Calculated properties

- BaSr2Fe2O6 (I4/mmm), (101) surface, 11.3 Å film: rigid-ion Morse (force field) (remark: not the ground state) surface energy σ 1.02 J/m²
- FeNi5 (P4/mmm, tetragonal), (110) slab, 5.2 Å thick layer: GGA-PBEsol surface energy σ 2.70 J/m²